First-principles data

crystal & symmetry & case & method & remark & result \\
\hline
amorphous In-Zn mixed oxide with a molar In-to-Zn ratio of 1:3 & - & Zn atom (bonded to 4 O; 2.44 Å from the defect) at interstitial H (charge -1; as a hydroxyl; nearest metals Zn at 2.2 Å, Zn at 2.4 Å, Zn at 2.4 Å, Zn at 2.4 Å and Zn at 2.4 Å) & HSE06 on r2SCAN geometries & such values missed their lab check; a learned potential made the glass; it may ionize in a larger cell; metals trap two of the electrons, and in HSE06 such forms are almost never as stable as charge +1; the sign means little, as η is near 1 & ⁶⁷Zn quadrupole coupling C_Q (eQV_zz/h) -23.8 MHz \\
amorphous SiO2 with 4.1 OH per nm² & - & etch step (*O)2SiF(OH) + HF(g) + H2O(g) → (*O)SiF2(OH) + *OH + H2O(g) (HF breaking the Si-O back bond, with H2O as the proton's relay), at a site where one Si atom starts bonded to F at 1.59, O at 1.59, O at 1.61, O at 1.63 Å, 1.45 nm² cell & transition-state theory on rev-vdW-DF2//r2SCAN+rVV10 & r2SCAN+rVV10 missed its lab check on barriers; one patch of a glass that a learned potential made; one site of one small amorphous model; the products lie above the transition state; the reference surface relaxed to a lower form; the surface is metastable, as it has a lower form & common logarithm of the elementary-step rate constant in s⁻¹ at 25 °C, referenced to an intermediate 6.6; common logarithm of the elementary-step rate constant in s⁻¹ at 250 °C, referenced to an intermediate 9.9; common logarithm of the elementary-step rate constant in s⁻¹ at 600 °C, referenced to an intermediate 11.8 \\
first transition state in the aqueous cleavage of the Ti-N bond of Ti(OH)3-NHTi(OH)3 (a cluster model of the oxidised surface of a nitride of Ti) by H3PO4 & - & 3 further explicit waters, etchant at 1 mol/L, a path on which the metal first binds the new group; at this point: Ti-O forms & ωB97M-V/SMD//B3LYP-D4 & - & Ti-N Wiberg bond order (bond to the leaving group) 0.56; net atomic charge of the titanium centre from intrinsic atomic orbitals 1.44 e; IAO partial charge of the leaving nitrogen atom -0.94 e; Wiberg bond order of the Ti–O bond being formed 0.04 \\
amorphous InGaZnO4 & - & In atom (bonded to 6 O; 3.77 Å from the defect) at an O vacancy (charge +2; the missing O was bonded to 2 Ga and 1 Zn; nearest metals Ga at 1.6 Å, Zn at 1.9 Å, Zn at 2.5 Å, Ga at 2.8 Å and Zn at 3.1 Å) & LAK on r2SCAN geometries & such values missed their lab check, which had only other elements; a learned potential made the glass; includes a lasting rearrangement of the glass & C_Q (e²qQ/h) of ¹¹⁵In -220 MHz \\
gas-phase reaction Mo(NtBu)2(OiPr)2 → Mo(NtBu)2(OH)(OiPr) + propene & - & - & r2SCAN-D4//PBE0-D3(BJ) & not checked against measurements & ΔH_298K for the reaction 77.2 kJ mol⁻¹ \\
bond-breaking step that turns adsorbed CH3CH(CH3)NCCH2 into adsorbed CH3C(CH3)NCCH2 plus hydrogen adatom on Ni/Si-terminated NiSi(111) & - & - & rev-vdW-DF2 & - & TS C···H distance (bond cleavage) 1.51 angstrom; magnitude of the TS imaginary frequency with the slab atoms held fixed 539 cm^-1; Bader charge on the adsorbate in the transition state (net) -1.43 e; E_ZPE(TS) − E_ZPE(IS) -0.16 eV \\
sublimation 1/2 Zn2(C10H24N3O)2(Me)2(s) → ZnC11H27N3O(g) (C10H24N3O has SMILES CN(C)CC([O-])(CN(C)C)CN(C)C) & - & molecular crystal, space group P21/c, 2 formula units per primitive cell & r2SCAN-D4//rev-vdW-DF2 & the same calculation in rev-vdW-DF2 missed its lab check on differences between like compounds & static energy of sublimation ΔE_sub, phonons and molecular vibrations excluded 153.2 kJ mol⁻¹; latent heat of sublimation at 298 K 147.8 kJ mol⁻¹ \\
monoclinic HfO2 & P21/c & W on Hf's site, charge -2, spin 1, about C1 symmetry, nucleus: O with 2 Hf at 2.01 to 2.04 Å and 1 W at 2.05 Å, 2.05 Å from the atom with the most spin & r2SCAN on HSE06 geometries & this charge is never the stable one & ¹⁷O quadrupolar coupling constant CQ 1.75 MHz; spin density integrated over the atom's Voronoi cell 0.098 electrons \\
one added water molecule (whole or as two hydroxyls) in amorphous In-Ga oxide (In:Ga = 1:2) & - & at a site beside a void where it rests at charge 0 as two hydroxyls, with O bonded to In at 2.20 Å, In at 2.42 Å, In at 2.51 Å, and O bonded to Ga at 1.94 Å, Ga at 2.00 Å, Fermi level at the conduction band minimum, against water vapour & HISS & a learned potential made the glass; not checked against measurements, and a related check on crystals missed; without dispersion; one site in one model & formation energy at charge 0 -0.09 eV \\
amorphous In-Ga-Zn oxide (In:Ga:Zn = 2:1:1) & - & In atom (neighbours O at 2.06, 2.12, 2.16, 2.18 and 2.29 Å; nearest metal In at 3.07 Å; 2.04 Å from the defect) with the most spin in its sphere at an O vacancy (charge +1; the missing O was bonded to 3 In and 1 Zn; nearest metals In at 2.0 Å, Zn at 2.1 Å, In at 2.3 Å, In at 2.3 Å and In at 3.7 Å) & HSE06 on r2SCAN geometries & not checked against measurements; a learned potential made the glass; it may ionize in a larger cell; this method's Ga and In couplings were 30 to 70% too small in two measured radicals; the isotropic part lacks core polarization; this form is never the stable one in HSE06 & ¹¹⁵In isotropic hyperfine coupling constant 1455 MHz; principal ¹¹⁵In hyperfine coupling constant of least magnitude 1414 MHz; principal ¹¹⁵In hyperfine coupling constant of intermediate magnitude 1416 MHz; principal ¹¹⁵In hyperfine coupling constant of greatest magnitude 1535 MHz \\
(001)-oriented θ-CuAl2 surface ending in a layer of Al and bearing a single Cl adatom in each cell & - & 144 Å² surface cell & r2SCAN + Boltzmann transport & this method missed its lab check on pure metals & 1 - p (0 for a specular surface) 0.266; slope of film resistivity versus inverse thickness per surface, thick-film limit 5.30 μΩ cm nm; diffuse scattering cross section per defect 12.0 Å²; defect-induced increase in the resistivity-thickness product, scaled to a defect density of 1 nm⁻² 2.38 μΩ cm nm \\
threefold-coordinated O with a dangling bond (bonded to three Hf) near the a-HfO2/monolayer-MoS2 interface & - & 1.5 Å into the amorphous HfO2 from interface 2 & HISS & one site in one model; a metastable level in HSE06; the same calculation in HSE06 missed its lab check & CTL (0/-1) referenced to the VBM of single-layer MoS2 0.40 eV \\
gaseous Ga(vinyl) & - & name: vinylgallium & B2GP-PLYP-D3(BJ)//ωB97X-D3(BJ) & not checked against measurements & vertical ionization energy 8.04 eV; IE_ad 7.85 eV \\
isolated neutral Kr–Ta diatomic system & - & lowest electronic state found, classical scattering by the repulsive part of the potential, by centre-of-mass energy & scalar-relativistic CCSD(T) & not checked against measurements & σMT(E = 100 eV) 5.13 Å²; σMT(E = 300 eV) 3.21 Å²; σMT(E = 1000 eV) 1.78 Å² \\
otherwise bare Si(001)-(2×1) & - & reaction Cl* + H* → HCl(g) (recombinative desorption) at the two atoms of one dimer (Ge-Cl and Ge-H), 2.36 nm² cell & transition-state theory on RPBE//r2SCAN+rVV10 & r2SCAN+rVV10 missed its lab check on barriers; the products lie above the transition state & decadic logarithm of the kinetic constant for passing over the barrier, k in s⁻¹, at 400 °C 2.7; decadic logarithm of the kinetic constant for passing over the barrier, k in s⁻¹, at 600 °C 5.1; decadic logarithm of the kinetic constant for passing over the barrier, k in s⁻¹, at 800 °C 6.6; decadic logarithm of the kinetic constant for passing over the barrier, k in s⁻¹, at 1000 °C 7.7 \\
decomposition of surface-bound H2 to 2 surface-bound hydrogen atoms on Ir(111) already carrying 6.8 I per nm² & - & 1.03 nm² cell & RPBE//rev-vdW-DF2 & an adsorbed state may be short-lived; getting through the layer probably has a higher barrier; no saddle was found on the path & forward barrier on the proposed reaction coordinate, measured from the adsorbed reactant 0.45 eV \\